DFT results

## tetragonal BiOI (space group P4/nmm), sheet, 1 layer
revPBE+D3(BJ) results
conduction band minimum below the vacuum level: 4.83 eV

## ordered In₀.₃₇₅Al₀.₆₂₅P (space group Cm), neutral Al on the P site (AlP) (site 7 of 8), 32-atom simulation cell
r²SCAN results
remark: doubtful
net spin magnetic moment per cell: 0.222 Bohr magnetons
largest local magnetic moment (spin contribution): 0.028 Bohr magnetons

## Al₃InPAs₃ (space group Pmm2)
PET-OMAD-S (machine-learned potential) results
compression modulus: 67 GPa

## Ti4CN3 (space group P4/mmm)
GGA-PBE results
electronic density of states near the Fermi level (within about 0.4 eV): 0.378 states/eV per atom